| compound | space group | system | functional | result | experiment |
|---|---|---|---|---|---|
| InYRa2O5 | Ima2, No. 46 | - | PBEsol | D_calc 7.42 g/cm^3 | - |
| LuSeCl | P2_1/m, No. 11 | - | r²SCAN | D_calc 6.39 g/cm^3; energy above the convex hull of competing phases 59 meV atom⁻¹; cohesive energy 4.96 eV/atom | - |
| Sc3FeAl3Si2 | P-62m | no spin | r²SCAN | D_calc 3.66 g/cm^3; cohesive energy 4.74 eV/atom; electronic density of states at the Fermi level N(EF) 0.25 per eV per atom | - |
| NbCo3O6 | R3, No. 146 | - | r2SCAN+U | D_calc 5.89 g/cm^3; energy above the convex hull of competing phases 67 meV atom⁻¹ | - |
| Np2AsTe | P4/mmm, No. 123 | - | PBE | D_calc 10.11 g/cm^3; energy above the convex hull of competing phases 80 meV atom⁻¹; cohesive energy 4.54 eV/atom; electronic density of states at the Fermi level N(EF) 2.83 per eV per atom | - |
| RhSr2 | Pnma, No. 62 | - | r²SCAN | D_calc 5.12 g/cm^3; cohesive energy 3.15 eV/atom; electronic density of states at the Fermi level N(EF) 0.59 per eV per atom | - |
| beta-MnNaO2 | - | - | r2SCAN+U+rVV10 | D_calc 4.29 g/cm^3; energy above the convex hull of competing phases -70 meV atom⁻¹ | density 4.2 g/cm³ (β) |
| V3Be4Zn2N9 | P1, No. 1 | - | r2SCAN+rVV10 | D_calc 4.34 g/cm^3; cohesive energy 5.21 eV/atom | - |
| Co4YB4 | P4_2/nmc, No. 137 | - | r²SCAN | D_calc 7.06 g/cm^3; energy above the convex hull of competing phases 17 meV atom⁻¹ | - |
| CrLi2F6 | P4_2/mnm, No. 136 | - | r2SCAN+U | D_calc 3.26 g/cm^3; energy above the convex hull of competing phases -51 meV atom⁻¹ | - |
| CsKPt3Se4 | C2/c | - | r2SCAN+rVV10 | D_calc 7.36 g/cm^3; energy above the convex hull of competing phases 23 meV atom⁻¹; cohesive energy 4.21 eV/atom | - |
| MnAlSb2O6 | P1 | - | r2SCAN+rVV10 | D_calc 4.88 g/cm^3; energy above the convex hull of competing phases 36 meV atom⁻¹; cohesive energy 5.06 eV/atom | - |